Crystal	Symmetry	Theory	Remark	Energy of mixing from BaCuO2 and BaCuS2 in the P4/mmm structure [meV/atom]
Ba2Cu2S3O	Fmmm	r2SCAN meta-GGA	doubtful: the cell and its end members may not have kept one structure	98.03
Ba2Cu2SO3	Fmmm	r2SCAN meta-GGA	doubtful: the cell and its end members may not have kept one structure	152.3